Q: What does r2SCAN+rVV10 give for La3Sc [Pm-3m]?
A: The magnetic moment is 0.0 Bohr magnetons per atom.

Task: estimate the HSE06 result for Mg2O6SbSc [R3].
Answer: magnetic moment 0.0 Bohr magnetons per atom

Q: What does r²SCAN give for LuAuAl [P-62m]?
A: The magnetic moment is 0.0 Bohr magnetons per atom.

Task: estimate the r²SCAN result for Na3TbTl4 [I-4m2] (remark: 4f moments left out).
Answer: magnetic moment 0.0 Bohr magnetons per atom

Task: estimate the r²SCAN result for PbS2Sn [R-3m].
Answer: magnetic moment 0.0 Bohr magnetons per atom

Task: estimate the PBEsol result for BiISr [I4/mmm].
Answer: magnetic moment 0.0 Bohr magnetons per atom

Task: estimate the PBEsol result for Ca2CoH6Rh [Fm-3m].
Answer: magnetic moment 0.0 Bohr magnetons per atom

Q: What does r2SCAN+rVV10 give for As2CaMgO7 [C2]?
A: The magnetic moment is 0.0 Bohr magnetons per atom.